{"formula": "zinc blende AlP", "sg": "F4̄3m, cubic", "case": "ε_biax = +1% in the (001) plane", "xc": "GFN1-xTB (tight binding)", "energy relative to the unstrained cell [meV/atom]": 1.323, "mean in-plane stress, positive in tension [GPa]": 0.941}
{"formula": "Mg₂Si", "sg": "Fm3̄m, cubic", "case": "(001) plane strained biaxially by -2.25%, remaining dimensions unchanged", "xc": "r²SCAN", "energy relative to the unstrained cell [meV/atom]": 10.77, "mean in-plane stress, positive in tension [GPa]": -3.804}
{"formula": "Hf₂Ge", "sg": "I4/mcm, tetragonal", "case": "ε_biax = +1.5% in the (001) plane", "xc": "GGA-PBEsol", "remark": "doubtful", "energy relative to the unstrained cell [meV/atom]": 7.736}
{"formula": "wurtzite ZnO", "sg": "P6₃mc, hexagonal", "case": "(0001) plane strained biaxially by +3.6%, remaining dimensions unchanged", "xc": "SevenNet-l3i5 (machine-learned potential)", "energy relative to the unstrained cell [meV/atom]": 28.16, "mean in-plane stress, positive in tension [GPa]": 9.383}
{"formula": "galena (PbS)", "case": "ε_biax = +3% in the (001) plane", "xc": "r²SCAN", "energy relative to the unstrained cell [meV/atom]": 19.86, "mean in-plane stress, positive in tension [GPa]": 3.723}
{"formula": "trigonal Mg₃Sb₂", "case": "+2% axial strain in the [112̄0] direction", "xc": "rSCAN", "energy relative to the unstrained cell [meV/atom]": 1.565, "uniaxial stress, positive in tension [GPa]": 0.946}
{"formula": "cristobalite-like BPO₄", "case": "(001) plane strained biaxially by +1.5%, remaining dimensions unchanged", "xc": "PET-OMat-S (machine-learned potential)", "energy relative to the unstrained cell [meV/atom]": 1.720, "mean in-plane stress, positive in tension [GPa]": 1.623}
{"formula": "ordered Mg₀.₅Zn₀.₅Te", "sg": "P4̄m2, tetragonal", "case": "(001) plane strained biaxially by -4.5%, remaining dimensions unchanged", "xc": "MACE-MPA-0+D3(BJ) (machine-learned potential)", "energy relative to the unstrained cell [meV/atom]": 42.12, "mean in-plane stress, positive in tension [GPa]": -5.283}
{"formula": "ordered Ge₀.₂₅Si₀.₇₅", "sg": "P3m1, trigonal", "case": "ε_biax = +1.6% in the (0001) plane", "xc": "Tersoff (force field)", "energy relative to the unstrained cell [meV/atom]": 6.682, "mean in-plane stress, positive in tension [GPa]": 3.172}
{"formula": "AlBN₂", "sg": "R3m, rhombohedral", "case": "ε_biax = -1% in the (112̄0) plane", "xc": "PET-OMAD-S (machine-learned potential)", "energy relative to the unstrained cell [meV/atom]": 2.874, "mean in-plane stress, positive in tension [GPa]": -5.646}
{"formula": "wurtzite BP", "sg": "P6₃mc, hexagonal", "case": "(112̄0) plane strained biaxially by -3.6%, remaining dimensions unchanged", "xc": "WC", "energy relative to the unstrained cell [meV/atom]": 48.83, "mean in-plane stress, positive in tension [GPa]": -19.54}
{"formula": "beta-cristobalite SiO₂", "sg": "I4̄2d, tetragonal", "case": "ε_biax = -1.5% in the (110) plane", "xc": "PET-OMAD-S (machine-learned potential)", "energy relative to the unstrained cell [meV/atom]": 1.685, "mean in-plane stress, positive in tension [GPa]": -1.208}
{"formula": "rhombohedral perovskite KNbO₃", "case": "under uniaxial strain of +1% in the [0001] direction, other dimensions fixed", "xc": "PET-OMAD-S (machine-learned potential)", "energy relative to the unstrained cell [meV/atom]": 0.894, "uniaxial stress, positive in tension [GPa]": 2.170}
{"formula": "antifluorite Rb₂Se", "case": "ε_biax = +0.75% in the (001) plane", "xc": "MS2", "energy relative to the unstrained cell [meV/atom]": 0.246, "mean in-plane stress, positive in tension [GPa]": 0.212}
{"formula": "diamond (C)", "case": "under uniaxial strain of +1.6% in the [001] direction, other dimensions fixed", "xc": "GFN1-xTB (tight binding)", "energy relative to the unstrained cell [meV/atom]": 4.668, "uniaxial stress, positive in tension [GPa]": 16.69}
{"formula": "rock salt CaSe", "case": "ε_biax = +2% in the (001) plane", "xc": "GGA-PBE", "energy relative to the unstrained cell [meV/atom]": 6.643, "mean in-plane stress, positive in tension [GPa]": 2.062}
{"formula": "rock salt BaSe", "case": "ε_biax = -0.75% in the (001) plane", "xc": "GGA-PBE", "energy relative to the unstrained cell [meV/atom]": 1.287, "mean in-plane stress, positive in tension [GPa]": -0.699}
{"formula": "3C-SiC", "sg": "F-43m", "case": "+3.6% shear strain between [001] and [110]", "xc": "PET-OMAD-S (machine-learned potential)", "energy relative to the unstrained cell [meV/atom]": 9.312, "shear stress [GPa]": 8.022}
{"formula": "Be", "sg": "P6₃/mmc, hexagonal", "case": "ε_biax = +1.5% in the (101̄0) plane", "xc": "MACE-MPA-0 (machine-learned potential)", "energy relative to the unstrained cell [meV/atom]": 3.784, "mean in-plane stress, positive in tension [GPa]": 4.954}
{"formula": "ordered Si₀.₅Sn₀.₅", "sg": "P6̄m2, hexagonal", "case": "(0001) plane strained biaxially by +2.25%, remaining dimensions unchanged", "xc": "GGA-PBEsol", "energy relative to the unstrained cell [meV/atom]": 11.78, "mean in-plane stress, positive in tension [GPa]": 3.088}
{"formula": "zinc-blende BeSe", "sg": "F-43m", "case": "-0.75% biaxial strain in the (001) plane", "xc": "GFN1-xTB (tight binding)", "energy relative to the unstrained cell [meV/atom]": 1.013, "mean in-plane stress, positive in tension [GPa]": -1.294}
{"formula": "purple gold (AuAl₂)", "case": "ε_biax = -1% in the (001) plane", "xc": "SevenNet-l3i5 (machine-learned potential)", "energy relative to the unstrained cell [meV/atom]": 0.915, "mean in-plane stress, positive in tension [GPa]": -0.787}
{"formula": "B₂NP", "sg": "P4̄m2, tetragonal", "case": "+4.5% axial strain in the [001] direction", "xc": "PET-MAD-S 1.6 (machine-learned potential)", "energy relative to the unstrained cell [meV/atom]": 21.86, "uniaxial stress, positive in tension [GPa]": 18.17}
{"formula": "tetragonal rutile SnO₂", "case": "under uniaxial strain of +1% in the [001] direction, other dimensions fixed", "xc": "AM05", "energy relative to the unstrained cell [meV/atom]": 1.446, "uniaxial stress, positive in tension [GPa]": 3.646}